DFT results

compound, space group, case, theory, lattice constant a [Å], lattice constant c [Å], density [g/cm³], mean distance to the nearest neighbour [Å], shortest distance from Sn to its first shell of neighbours [Å], longest distance from Sn to its first shell of neighbours [Å]
Li2BeSnSe4, I-4, at 0.5 GPa, HSE06 hybrid DFT, 5.815, 10.71, 4.196, 2.347, 2.535, 2.535